Computed values

Formula & Case & Functional & Remark & Mean net atomic charge (Bader) of added O with 2 Si neighbours [e] & Mean O-Si bond length for added O bonded to 2 Si [Å] \\
\hline
Si$_{0.5}$Ge$_{0.5}$(100) with 6.5 O atoms per nm² adsorbed onto its 2×1 phase of doubly H-occupied dimers (one H on each atom) & 1.23 nm² cell & r²SCAN+rVV10 & a rebuilt layer, which a real surface needn't reach; one random arrangement of the alloy & -1.69 & 1.633 \\